Simulation summary

Within MS0, orthorhombic TiNb5Ta2C6 [Amm2, orthorhombic] (remark: doubtful: it includes the strain energy of another functional's geometry) is found to have an excess enthalpy over a mechanical mixture of Cmcm Ti3TaC3 and Cmcm Nb3TaC3 of -5.426 meV per atom.